## HfRhPtAl [No. 119]
PET-OMat-S (machine-learned potential) results
softest optical mode frequency at q = 0 (negative if unstable): 92.95 1/cm